Simulation summary

1. Rb₂K₂SeSO₆ (P3m1, trigonal): r2SCAN largest normal-mode wavenumber at the simulation cell's Brillouin-zone center 959.8 cm-1